Computed values

formula & case & functional & remark & net p spin on the atom (in its PAW sphere) [electrons] \\
\hline
baddeleyite-type hafnium oxide & $\mathrm{Sn_{Hf}}$–$\mathrm{Sr_{Hf}}$ pair, charge -1, spin 1/2, about C1 symmetry, nucleus: O with 3 Hf at 2.05 to 2.12 Å, 2.71 Å from the atom with the most spin & HSE06 & this charge is never the stable one & 0.018 \\
monoclinic zirconia & $\mathrm{Pt_{Zr}}$, charge -1, spin 1/2, about C1 symmetry, nucleus: O with 3 Zr at 2.08 to 2.19 Å and 1 Pt at 2.29 Å, 2.29 Å from the atom with the most spin & HSE06 & this charge is never the stable one & 0.081 \\